Ca-Mg-Hg compound Ca2MgHg (Fm-3m), wavelength: 555, thickness: 10 / PBEsol / lowest principal plasma energy: 5.18 eV / ratio of the second-largest to the largest principal plasma energy: 1 / optical reflectance for 555 nm light: 60 % / −Re(ε)/Im(ε) at a wavelength of 555 nm: 0.65 / lightness L*: 83 / color coordinate a*: -3
HgBr2Cl4 (P2/m) / PBE / calculated band gap: 1.1 eV
LiSbS2 (Fdd2) / r2SCAN / crystallographic density Dx: 3.81 g/cm³ / E_coh: 3.27 eV per atom
SbO(OH) (Cmc21) / r2SCAN+D4 / average volume per atom: 15 A^3/atom